Within r2SCAN+rVV10, Cs$_2$Na$_2$NpTe$_4$ in C2/m, no. 12 is found to have a conduction-band density-of-states effective mass of 8.0 m0, a CB effective density of states at room temperature of 5.6e+20 cm⁻³, an energy separation to the next conduction band of the same spin of 0.00 eV, a hole effective mass m$_h$* of 3.4 m0, a density of states effective mass of holes of 5.5 m0 and an effective density of states at the valence band edge at room temperature of 3.3e+20 cm⁻³.
K$_6$Ge$_2$O$_7$ in P2$_1$/c, no. 14 was studied in r2SCAN, where its conduction-band density-of-states effective mass equals 0.46 m0, its CB effective density of states at room temperature equals 7.7e+18 cm⁻³, its energy difference between the first and second conduction bands equals 1.68 eV, its hole effective mass m$_h$* equals 18 m0, its density of states effective mass of holes equals 17 m0 and its effective density of states at the valence band edge at room temperature equals 1.7e+21 cm⁻³.
FrICl6 in R-3m was studied in r2SCAN+rVV10, where its conduction-band density-of-states effective mass equals 5.0 m0, its CB effective density of states at room temperature equals 2.8e+20 cm⁻³, its energy difference between the first and second conduction bands equals 0.00 eV, its hole effective mass m$_h$* equals 1.4 m0, its density of states effective mass of holes equals 2.3 m0 and its effective density of states at the valence band edge at room temperature equals 8.5e+19 cm⁻³.
Within r2SCAN, Sr$_2$Cu$_2$TeO$_6$Br$_2$ in P2$_1$/c, no. 14 is found to have a conduction-band density-of-states effective mass of 14 m0, a CB effective density of states at room temperature of 1.3e+21 cm⁻³, an energy separation to the next conduction band of the same spin of 0.00 eV, a hole effective mass m$_h$* of 15 m0, a density of states effective mass of holes of 12 m0 and an effective density of states at the valence band edge at room temperature of 1.1e+21 cm⁻³.
MgGa$_2$H$_2$F$_6$ in P$\bar{3}$m1, no. 164 was studied in r2SCAN+rVV10, where its conduction-band density-of-states effective mass equals 0.71 m0, its CB effective density of states at room temperature equals 1.5e+19 cm⁻³, its energy difference between the first and second conduction bands equals 1.77 eV, its hole effective mass m$_h$* equals 9.7 m0, its density of states effective mass of holes equals 17 m0 and its effective density of states at the valence band edge at room temperature equals 1.8e+21 cm⁻³.
In$_3$GaO$_6$ in Cmc2$_1$, no. 36 was studied in r2SCAN, where its conduction-band density-of-states effective mass equals 0.20 m0, its CB effective density of states at room temperature equals 2.2e+18 cm⁻³, its energy difference between the first and second conduction bands equals 3.90 eV, its hole effective mass m$_h$* equals 2.2 m0, its density of states effective mass of holes equals 4.5 m0 and its effective density of states at the valence band edge at room temperature equals 2.4e+20 cm⁻³.
Within r2SCAN+U+rVV10, K2VCl4F in P4/mmm is found to have a conduction-band density-of-states effective mass of 19 m0, a CB effective density of states at room temperature of 2e+21 cm⁻³, an energy separation to the next conduction band of the same spin of 1.26 eV, a hole effective mass m$_h$* of 17 m0, a density of states effective mass of holes of 13 m0 and an effective density of states at the valence band edge at room temperature of 1.2e+21 cm⁻³.
BaSr$_2$SnS$_4$ in Imma, no. 74 was studied in r2SCAN+rVV10, where its conduction-band density-of-states effective mass equals 0.56 m0, its CB effective density of states at room temperature equals 1.1e+19 cm⁻³, its energy difference between the first and second conduction bands equals 0.06 eV, its hole effective mass m$_h$* equals 1.1 m0, its density of states effective mass of holes equals 2.1 m0 and its effective density of states at the valence band edge at room temperature equals 7.6e+19 cm⁻³.
Within r2SCAN+rVV10, Cs$_3$PmAc$_2$Se$_6$ in C2/m, no. 12 is found to have a conduction-band density-of-states effective mass of 1.2 m0, a CB effective density of states at room temperature of 3.2e+19 cm⁻³, an energy difference between the first and second conduction bands of 0.36 eV, a hole effective mass m$_h$* of 1.2 m0, a density of states effective mass of holes of 2.3 m0 and an effective density of states at the valence band edge at room temperature of 8.5e+19 cm⁻³.
Within r2SCAN+rVV10, Na$_6$MoBr$_{12}$ in R$\bar{3}$, no. 148 is found to have a conduction-band density-of-states effective mass of 12 m0, a CB effective density of states at room temperature of 1e+21 cm⁻³, an energy difference between the first and second conduction bands of 0.00 eV, a hole effective mass m$_h$* of 3.4 m0, a density of states effective mass of holes of 3.1 m0 and an effective density of states at the valence band edge at room temperature of 1.4e+20 cm⁻³.
Within r2SCAN+U, TlTi$_2$F$_7$ in Cmmm, no. 65 is found to have a conduction-band density-of-states effective mass of 13 m0, a CB effective density of states at room temperature of 1.2e+21 cm⁻³, an energy separation to the next conduction band of the same spin of 0.01 eV, a hole effective mass m$_h$* of 24 m0, a density of states effective mass of holes of 22 m0 and an effective density of states at the valence band edge at room temperature of 2.5e+21 cm⁻³.
Within r2SCAN, Ac$_5$Ta$_2$O$_{12}$ in C2/m, no. 12 is found to have a conduction-band density-of-states effective mass of 10 m0, a CB effective density of states at room temperature of 8.1e+20 cm⁻³, an energy separation to the next conduction band of the same spin of 0.31 eV, a hole effective mass m$_h$* of 14 m0, a density of states effective mass of holes of 13 m0 and an effective density of states at the valence band edge at room temperature of 1.2e+21 cm⁻³.
Ba$_5$Al$_3$F$_{19}$ in I4/m, no. 87 was studied in r2SCAN, where its conduction-band density-of-states effective mass equals 0.64 m0, its CB effective density of states at room temperature equals 1.3e+19 cm⁻³, its energy difference between the first and second conduction bands equals 0.31 eV, its hole effective mass m$_h$* equals 44 m0, its density of states effective mass of holes equals 29 m0 and its effective density of states at the valence band edge at room temperature equals 4e+21 cm⁻³.
Within r2SCAN, Ba$_3$WO$_6$ (tribarium tungstate) in C2/m, no. 12 is found to have a conduction-band density-of-states effective mass of 0.87 m0, a CB effective density of states at room temperature of 2e+19 cm⁻³, an energy difference between the first and second conduction bands of 0.84 eV, a hole effective mass m$_h$* of 2.0 m0, a density of states effective mass of holes of 2.0 m0 and an effective density of states at the valence band edge at room temperature of 7.2e+19 cm⁻³.
Within r2SCAN, K6HgF8 in R-3 is found to have a conduction-band density-of-states effective mass of 1.1 m0, a CB effective density of states at room temperature of 2.7e+19 cm⁻³, an energy difference between the first and second conduction bands of 3.14 eV, a density of states effective mass of holes of 44 m0, an effective density of states at the valence band edge at room temperature of 7.2e+21 cm⁻³ and an energy spacing of the two uppermost valence bands of 0.00 eV.
Within r2SCAN+rVV10, Tl$_3$VS$_4$ (thallium vanadium sulfide) in I$\bar{4}$3m, no. 217 is found to have a conduction-band density-of-states effective mass of 5.9 m0, a CB effective density of states at room temperature of 3.6e+20 cm⁻³, an energy difference between the first and second conduction bands of 0.08 eV, a hole effective mass m$_h$* of 1.7 m0, a density of states effective mass of holes of 6.3 m0 and an effective density of states at the valence band edge at room temperature of 4e+20 cm⁻³.